First-principles data

gas-phase dissociative electron attachment e⁻ + ZnEt(NCO) → Zn(NCO)⁻ + C2H5 by ωB97M-V//ωB97X-D3(BJ) (remark: not checked against measurements) -> thermodynamic energy threshold E_thr at 0 K 0.82 eV
gas-phase dissociative ionization e⁻ + MnMe(CO)2 → Mn(CO)2 + CH3⁺ + 2 e⁻ by CCSD(T)//ωB97X-D3(BJ) (remark: not checked against measurements; spin-contaminated) -> thermodynamic energy threshold E_thr at 0 K 12.04 eV
electron attachment to an isolated SeH(SiH₃) molecule with dissociation into neutral SeH and the SiH₃⁻ anion by CCSD(T)//ωB97X-D3(BJ) (remark: not checked against measurements) -> thermodynamic energy threshold E_thr at 0 K 1.81 eV
dissociative attachment process e + AsOI₂ → I⁻ + AsOI in the gas phase by ωB97M-V//ωB97X-D3(BJ) (remark: not checked against measurements) -> thermodynamic energy threshold E_thr at 0 K -2.61 eV
polar dissociation of an isolated CH₃CF₂CH₃ molecule to CH₃CFCH₃⁺ and F⁻ by electron impact, parent molecule: 2,2-difluoropropane by r²SCAN-D4//ωB97X-D3(BJ) (remark: not checked against measurements) -> thermodynamic energy threshold E_thr at 0 K 8.88 eV
gas-phase dissociative electron attachment e⁻ + ZrCl3(NEtMe) → ZrCl2(NEtMe) + Cl⁻ by B2GP-PLYP-D3(BJ)//ωB97X-D3(BJ) (remark: not checked against measurements) -> thermodynamic energy threshold E_thr at 0 K 1.59 eV
gas-phase ion-pair formation e⁻ + Hf(NH2)(NMe2)3 → Hf(NH2)(NMe2)2⁺ + NMe2⁻ + e⁻ by B2GP-PLYP-D3(BJ)//ωB97X-D3(BJ) (remark: not checked against measurements) -> thermodynamic energy threshold E_thr at 0 K 9.06 eV
the gas-phase dissociative ionization e⁻ + MnOF → MnO⁺ + F + 2 e⁻ by PBE0-D3(BJ)//ωB97X-D3(BJ) (remark: not checked against measurements) -> thermodynamic energy threshold E_thr at 0 K 13.35 eV